First-principles data

* tetragonal Fe1 Ga2 Sn1 (P4/nmm): DFT (r2SCAN) calculated bandgap energy 0.0 eV
* monoclinic Ba1 Ca1 S2 (C2/m): DFT (r2SCAN) magnetic moment 0.0 μ_B/atom
* Sc2TiSnO6 (P-3): r2SCAN+rVV10 E_f -3.2 eV atom⁻¹
* cubic Pd2 Ti1 Zn1 (Fm-3m): DFT-PBEsol density 9.37 g/cc, energy above the lowest-energy combination of other phases 45 meV/atom, N(EF) 0.73 per eV per atom
* MnTeO3 (Pnma), start: HSE06: G0W0 from HSE06 G0W0 quasiparticle band gap with an HSE06 starting point 4.89 eV, minimum spin-conserving direct band gap (HSE06+G0W0) 5.05 eV, spin splitting of the conduction band edge (HSE06+G0W0) 0.00 eV, valence band edge spin splitting (HSE06+G0W0) 0.00 eV
* tetragonal Ga1 Li1 Mg6 O8 (P4/mmm): G0W0 with the Bethe-Salpeter equation (from r2SCAN) calculated optical band gap (G0W0-BSE) 5.39 eV, calculated exciton binding energy included in the optical gap 0.42 eV
* trigonal Ga1 O1 P1 Zn1 (P3): r2SCAN+rVV10 E_f -1.0 eV atom⁻¹
* orthorhombic B1 Ni1 V1 (Cmcm): DFT (r2SCAN) shear modulus of elasticity 163 GPa, Young's modulus of elasticity 405 GPa
* rhombohedral AgGaS2 (silver gallium sulfide) (R-3m), (10-17) face: DFT-PBEsol (remark: perhaps lowered by a distortion) specific surface energy 0.3 J/m²
* monoclinic Fe1 Li2 Mg1 O4 (P2/c): r2SCAN+U bulk modulus K 122 GPa
* orthorhombic Cu2 O6 W1 (Fddd): DFT (r2SCAN) calculated smallest valence-to-conduction band separation at the same k-point 0.28 eV
* (110) cubic Lu3 O6 Rh1 surface (Ia-3): r2SCAN+rVV10 specific surface energy 1.8 J/m²
* Pa2CrSi2 (Immm): DFT (r2SCAN) calculated bandgap energy 0.0 eV
* ZrFe4Be8 (I4/mmm): DFT (r2SCAN) magnetic moment 0.0 μ_B/atom
* orthorhombic Ca1 Fe1 In3 O4 (Pmmn): DFT (r2SCAN) density 6.33 g/cc, energy above the lowest-energy combination of other phases 219 meV/atom, cohesive energy 4.35 eV atom⁻¹, N(EF) 0.16 per eV per atom
* monoclinic Bi2 Cs3 La1 Se6 (C2/m): r2SCAN+rVV10 E_f -1.3 eV atom⁻¹
* tetragonal O1 Se3 Zr2 (P4/nmm): r2SCAN+rVV10 average volume per atom 19 Å³/atom
* trigonal Be2 Ni1 (P-3m1): DFT-PBEsol calculated bandgap energy 0.0 eV
* cubic O3 Sc1 Si1 (Fd-3m): DFT (r2SCAN) E_f -3.0 eV atom⁻¹
* AgCuTh2N2Te2 (P-4m2): DFT (r2SCAN) E_f -1.3 eV atom⁻¹
* elpasolite cesium silver indium chloride: HSEsol calculated bandgap energy 2.3 eV
* ZrMoN2 (Pnma), (012) surface: DFT (r2SCAN) specific surface energy 2.2 J/m²
* FeAl15C12 (R3m): DFT (r2SCAN) density 3.12 g/cc, energy above the lowest-energy combination of other phases 82 meV/atom, cohesive energy 5.48 eV atom⁻¹
* tetragonal Ag1 Bi1 Cu1 (I4/mmm): r2SCAN+rVV10 average volume per atom 20 Å³/atom